Computed values

(2×1)-reconstructed silicon (100) surface with one fluorine atom bonded to each dimer atom, recoil ejection of F from the surface, 1.18 nm² slab at 0 K, outermost F launched along the outward normal, 1 bond to substrate Si by r2SCAN meta-GGA -> length of the F-Si bond anchoring it to the surface prior to recoil 1.61 Å, atoms-in-molecules (AIM) charge on the kicked F before the impulse -0.85 e